Within CCSD(T)//PBE0-D3(BJ), the gas-phase reaction As(NMe2)3 + NH3 → As(NH2)(NMe2)2 + HNMe2 (remark: not checked against measurements; the barrier from the reactants' complex may be much higher) is found to have a Δ‡H (one step, 298 K, from separated reactants) of 133.6 kJ/mol. Within PBE0-D3(BJ), the gas-phase reaction Si(NMe2)4 + NH3 → Si(NH2)(NMe2)3 + HNMe2 (remark: not checked against measurements; the barrier from the reactants' complex may be much higher) is found to have a Δ‡H (one step, 298 K, from separated reactants) of 142.3 kJ/mol and a ΔS_act at 298 K, 1 bar (one step, reactants at infinite separation) of -163 J/(mol K). Within r2SCAN-D4//ωB97X-D3(BJ), the formation of Co(SiH2Cl)Cl(CO)3 from Co(CO)3 and SiH2Cl2 by gas-phase oxidative addition (remark: the same calculation in ωB97M-V missed its lab check on activation energies) is found to have a 298 K activation enthalpy for the doublet channel measured from the separated-reactant asymptote of -13.4 kJ/mol. Within PW6B95-D3(BJ)//ωB97X-D3(BJ), the gas-phase reaction Hf(CH3O)3Cp + Si(OH)2(OSiH3)2 → Hf(OSi(OH)(OSiH3)2)(CH3O)3 + CpH (second reactant: a molecular model of a geminal silanol; surface modeled: silica) (remark: not checked against measurements) is found to have an enthalpy barrier at 298 K with respect to the free reactants on the singlet potential energy surface of 18.6 kJ/mol. the gas-phase reaction Ge(OEt)4 → GeH(OEt)3 + MeCHO was studied in PBE0-D3(BJ) (remark: not checked against measurements), where its single-step enthalpy barrier at 298 K equals 244.6 kJ/mol and its Δ‡S (one step, 298 K, 1 bar) equals -8 J/(mol K). Within r2SCAN+rVV10//PBE0-D3(BJ), the gas-phase reaction Pt(CH3)3Cp → Pt(CH3)2 + cyclo[CH(CH3)CHCHCHCH] (remark: the same calculation in ωB97M-V missed its lab check on main-group barriers) is found to have a single-step activation enthalpy at 298 K of 191.0 kJ/mol. the gas-phase reaction HfCl3(NHtBu) → HfCl3(NH2) + Me2C=CH2 was studied in ωB97M-V//PBE0-D3(BJ) (remark: not checked against measurements), where its single-step enthalpy barrier at 298 K equals 267.0 kJ/mol, its one-step activation free energy at 298 K and 1 bar equals 262 kJ/mol, its one-step activation free energy at 500 K and 1 bar equals 258 kJ/mol and its one-step activation free energy at 700 K and 1 bar equals 254 kJ/mol. Within ωB97M(2)//PBE0-D3(BJ), the gas-phase reaction ZnMe(NEtMe) → ZnMe(NHMe) + C2H4 (remark: not checked against measurements) is found to have a single-step enthalpy barrier at 298 K of 267.1 kJ/mol. Within optB88-vdW//PBE0-D3(BJ), the gas-phase reaction Co(acac)2 → Co(acac)(CH3) + CH3C(O)CHCO (acac: acetylacetonate) (remark: the same calculation in ωB97M-V missed its lab check on main-group barriers; the saddle lies below the separated products; a bond opens before this saddle, over an unknown barrier) is found to have a single-step activation enthalpy at 298 K of 206.7 kJ/mol. Within PBE0-D3(BJ), the gas-phase reaction Si(OH)(OtBu)3 → Si(OH)2(OtBu)2 + Me2C=CH2 (remark: not checked against measurements) is found to have a single-step enthalpy barrier at 298 K of 223.7 kJ/mol and a Δ‡S (one step, 298 K, 1 bar) of 12 J/(mol K). the gas-phase reaction GeH3(NEt2) → GeH4 + EtN=CHMe was studied in ωB97M(2)//PBE0-D3(BJ) (remark: not checked against measurements), where its single-step enthalpy barrier at 298 K equals 316.7 kJ/mol. the gas-phase reaction RuHI2 → RuI + HI was studied in ωB97M(2)//PBE0-D3(BJ) (remark: not checked against measurements; the saddle lies below the separated products), where its single-step enthalpy barrier at 298 K equals 127.5 kJ/mol. Within PBE0-D3(BJ), the gas-phase reaction Mo(iPrCp)2H2 + NH3 → Mo(iPrCp)H2(NH2) + iPrCpH (remark: not checked against measurements; the saddle lies below the separated products; the functionals disagree widely; the barrier from the reactants' complex may be much higher) is found to have a Δ‡H (one step, 298 K, from separated reactants) of 188.3 kJ/mol and a ΔS_act at 298 K, 1 bar (one step, reactants at infinite separation) of -161 J/(mol K). the gas-phase reaction Zn(C2H5)(acac) → ZnH(acac) + C2H4 (acac: acetylacetonate) was studied in ωB97M(2)//PBE0-D3(BJ) (remark: the same calculation in ωB97M-V missed its lab check on main-group barriers), where its single-step activation enthalpy at 298 K equals 199.2 kJ/mol. the gas-phase silylation Al(CH3CH(CH3)O)(CH3)2 + Si2H6 → Al(SiH3)(CH3)2 + SiH3OCH(CH3)2 was studied in PBE0-D3(BJ)//ωB97X-D3(BJ) (remark: not checked against measurements; the saddle lies below the separated products), where its enthalpy barrier at 298 K with respect to the free reactants on the singlet potential energy surface equals 28.0 kJ/mol. the gas-phase reaction SnH2 → Sn + H2 was studied in CCSD(T)//ωB97M-V (remark: not checked against measurements; the products need a change of spin), where its single-step enthalpy barrier at 298 K equals 128.3 kJ/mol. the gas-phase reaction SiCl3(CH2CH2CH3) + cyclo[OSiH2OSiH2OSiH2] → SiCl2(CH2CH2CH3)(OSiH2OSiH2OSiH2Cl) (second reactant: a molecular model of a siloxane ring of three Si; surface modeled: silica) was studied in ωB97M-V//ωB97X-D3(BJ) (remark: not checked against measurements; part of the path wasn't followed, so the barrier may be higher), where its enthalpy barrier at 298 K with respect to the free reactants on the singlet potential energy surface equals 109.1 kJ/mol. Within CCSD(T)//ωB97X-D3(BJ), the gas-phase oxidative addition Pt(CH3)2(CO)2 + H2 → PtH2(CH3)2(CO)2 (remark: the same calculation in ωB97M-V missed its lab check on activation energies; its basis overbinds saddles with such heavy atoms, so the barrier is probably too low) is found to have an enthalpy barrier at 298 K with respect to the free reactants on the singlet potential energy surface of 106.5 kJ/mol. Within r2SCAN-D4//ωB97X-D3(BJ), the gas-phase reaction MoH2Cp2 + HOSiH2OSiH2OH → MoH(OSiH2OSiH2OH)Cp2 + H2 (second reactant: a molecular model of a pair of neighbouring silanols; surface modeled: silica) (remark: not checked against measurements; a proton relay through the neighboring OH wasn't searched, and can be far lower) is found to have an enthalpy barrier at 298 K with respect to the free reactants on the singlet potential energy surface of 136.3 kJ/mol. Within ωB97M-V//PBE0-D3(BJ), the gas-phase reaction ScEt3 + H2O → ScEt2(OH) + C2H6 (remark: not checked against measurements; the reactants first form a complex; the barrier from the reactants' complex may be much higher) is found to have a Δ‡H (one step, 298 K, from separated reactants) of -75.0 kJ/mol, an apparent Gibbs free energy barrier of the single step at 298 K and 1 bar, relative to infinitely separated reactants of -31 kJ/mol, an apparent Gibbs free energy barrier of the single step at 500 K and 1 bar, relative to infinitely separated reactants of 0.0 kJ/mol and an apparent Gibbs free energy barrier of the single step at 700 K and 1 bar, relative to infinitely separated reactants of 30 kJ/mol. the gas-phase oxidative addition Rh(acac) + H2O → RhH(acac)(OH) (acac: acetylacetonate) was studied in PW6B95-D3(BJ)//ωB97X-D3(BJ) (remark: the same calculation in ωB97M-V missed its lab check on activation energies; a ground state's spin is unsure), where its transition-state enthalpy relative to the separated reactants at 298 K for the triplet pathway equals 68.1 kJ/mol. the gas-phase reaction SiHCl3 + HF → SiHFCl2 + HCl was studied in ωB97M-V//PBE0-D3(BJ) (remark: not checked against measurements; the barrier from the reactants' complex may be much higher), where its Δ‡H (one step, 298 K, from separated reactants) equals 105.8 kJ/mol, its apparent Gibbs free energy barrier of the single step at 298 K and 1 bar, relative to infinitely separated reactants equals 145 kJ/mol, its apparent Gibbs free energy barrier of the single step at 500 K and 1 bar, relative to infinitely separated reactants equals 173 kJ/mol and its apparent Gibbs free energy barrier of the single step at 700 K and 1 bar, relative to infinitely separated reactants equals 202 kJ/mol. Within PBE0-D3(BJ), the gas-phase reaction AsH2(SH) → AsH + H2S (remark: not checked against measurements; the products need a change of spin) is found to have a single-step enthalpy barrier at 298 K of 194.8 kJ/mol and a Δ‡S (one step, 298 K, 1 bar) of 6 J/(mol K). the gas-phase reaction GaH2(OEt) → GaH + EtOH was studied in ωB97M(2)//PBE0-D3(BJ) (remark: not checked against measurements), where its single-step enthalpy barrier at 298 K equals 239.4 kJ/mol. Within ωB97M-V//PBE0-D3(BJ), the gas-phase reaction BiH2(NMe2) → BiH3 + MeN=CH2 (remark: not checked against measurements) is found to have a single-step enthalpy barrier at 298 K of 265.2 kJ/mol, a one-step activation free energy at 298 K and 1 bar of 265 kJ/mol, a one-step activation free energy at 500 K and 1 bar of 265 kJ/mol and a one-step activation free energy at 700 K and 1 bar of 265 kJ/mol. the formation of Mo(C2H5)I(CO)5 from Mo(CO)5 and CH3CH2I by gas-phase oxidative addition was studied in ωB97M-V//ωB97X-D3(BJ) (remark: this method missed its lab check on activation energies; backside and radical paths weren't searched), where its enthalpy barrier at 298 K with respect to the free reactants on the singlet potential energy surface equals 67.2 kJ/mol. Within r2SCAN-D4//PBE0-D3(BJ), the gas-phase reaction MoCl4(NCMe)2 + H2 → MoHCl3(NCMe)2 + HCl (NCMe: acetonitrile) (remark: not checked against measurements; oxidative addition wasn't searched) is found to have a Δ‡H (one step, 298 K, from separated reactants) of 131.3 kJ/mol. the gas-phase reaction TiEt4 + HF → TiEt3F + C2H6 was studied in ωB97M-V (remark: not checked against measurements; the reactants first form a complex; the barrier from the reactants' complex may be much higher), where its Δ‡H (one step, 298 K, from separated reactants) equals -13.1 kJ/mol, its apparent Gibbs free energy barrier of the single step at 298 K and 1 bar, relative to infinitely separated reactants equals 36 kJ/mol, its apparent Gibbs free energy barrier of the single step at 500 K and 1 bar, relative to infinitely separated reactants equals 68 kJ/mol, its apparent Gibbs free energy barrier of the single step at 700 K and 1 bar, relative to infinitely separated reactants equals 100 kJ/mol and its ΔS_act at 298 K, 1 bar (one step, reactants at infinite separation) equals -164 J/(mol K). the gas-phase reaction Zn(OtBu)2 → Zn(OH)(OtBu) + Me2C=CH2 was studied in PBE0-D3(BJ) (remark: not checked against measurements), where its single-step enthalpy barrier at 298 K equals 241.0 kJ/mol and its Δ‡S (one step, 298 K, 1 bar) equals 18 J/(mol K). Within r2SCAN-D4//ωB97X-D3(BJ), the gas-phase protolysis Rh(Me-amd)(CO)2 + HCl → RhCl(CO)2 + HMe-amd (HMe-amd: N,N'-dimethylacetamidine, Me-amd: N,N'-dimethylacetamidinate) (remark: the same calculation in ωB97M-V missed its lab check on activation energies; the saddle lies below the separated products) is found to have an enthalpy barrier at 298 K with respect to the free reactants on the singlet potential energy surface of -26.8 kJ/mol. Within CCSD(T)//ωB97X-D3(BJ) (ωB97X-V for some structures), the gas-phase oxidative addition MoCp(CO)(NO) + HCl → MoHCpCl(CO)(NO) (remark: the same calculation in ωB97M-V missed its lab check on activation energies; its basis overbinds saddles with such heavy atoms, so the barrier is probably too low) is found to have an enthalpy barrier at 298 K with respect to the free reactants on the singlet potential energy surface of -67.0 kJ/mol. the gas-phase reaction cyclo[CH2CH2CH2CH2CH2CH2CH2CH2] → cyclo[CH2CH2CH2CH2CH2CH2CHCH] + H2 was studied in CCSD(T)//PBE0-D3(BJ) (remark: the same calculation in ωB97M-V missed its lab check on main-group barriers), where its single-step activation enthalpy at 298 K equals 474.6 kJ/mol.